Calculated properties

HfZrCl8 (P2) | PW91 | calculated VBM–CBM gap 3.6 eV
ordered Ga0.8Al0.2P0.4As0.6 (R3m) | DFT (PBEsol) | electron effective mass 0.09 m0